DFT results

With r2SCAN on HSE06 geometries, we obtain for Be on B's site in h-BN in P63/mmc (at the measured lattice, charge 0, spin 1/2, about C2v symmetry, nucleus: B with 3 N at 1.41 to 1.47 Å, 3.95 Å from the atom with the most spin, mean of 2 alike) (remark: in a test radical the isotropic part was over 25% off the all-electron value) a ¹¹B isotropic HFCC of -6.23 MHz and a dipolar hyperfine coupling T of ¹¹B (A∥ = a_iso + 2T) of -0.84 MHz.